Calculated properties

isolated neutral Ne–I diatomic system, lowest electronic state found, spin-unrestricted by scalar-relativistic r2SCAN -> net number of unpaired electrons at 3 Å 1
TiC(100) (clean surface), reaction MoCl5 → MoCl4* + Cl*, 1.21 nm² cell by RPBE//r2SCAN+rVV10 (remark: not checked against measurements) -> ΔE_rxn (separated reactants → adsorbed products) -2.23 eV
InGaZnO4 with an amorphous structure, In atom (bonded to 5 O; to 6 O without the defect; 2.20 Å from the defect) at an O vacancy (charge +2; the missing O was bonded to 1 In, 1 Ga and 1 Zn; nearest metals In at 2.2 Å, Ga at 2.4 Å, Zn at 2.7 Å, Zn at 2.8 Å and In at 3.2 Å) by DFT-r2SCAN (remark: such values missed their lab check, which had only other elements; a learned potential made the glass) -> ¹¹⁵In quadrupolar coupling constant C_Q 189 MHz, EFG asymmetry parameter η 0.56
perovskite SrTiO3 supercell of 8 formula units with 1 Sr replaced by La and another 1 by Na, lowest arrangement found, stress-free, space group C2, pseudocubic axes a ≤ b ≤ c by DFT-PBEsol (remark: not checked against measurements; functionals disagree on whether it's polar; the cell is polar, so this may be a frozen ferroelectric's response; omits the quantum motion that keeps real SrTiO3 non-polar; includes local shifts around the defects) -> ionic polarization P_ion (nominal charges) 9.8 μC/cm²
the gas-phase dissociative ionization e⁻ + CH2tBu → CH3C(CH)(CH3)2⁺ (rearranged) + H + 2 e⁻, parent molecule: neopentyl radical by PBE0-D3(BJ)//ωB97X-D3(BJ) (remark: not checked against measurements) -> thermochemical threshold at 0 K 9.58 eV
an adatom of W on free-standing monolayer WS2 (2H) under 2% biaxial compression by r2SCAN+rVV10 -> favored charge state with the Fermi energy at the gap centre 0.00 e
Ti(OMe)4 adsorbed on α-cristobalite SiO2(101) with 4.9 single silanols per nm², coverage 0.61 per nm², intact by HSE06-D3//r2SCAN+rVV10 (remark: the same calculation in r2SCAN+rVV10 missed its lab check; counts from the monomer, though the vapour can be largely dimers) -> Ead (negative values indicate attraction to the surface) -1.24 eV
gas-phase reaction AlCl2(NMe2) → AlCl2 + NMe2 by ωB97M(2)//PBE0-D3(BJ) (remark: not checked against measurements) -> ΔH_diss(298 K) of the bond 394.9 kJ/mol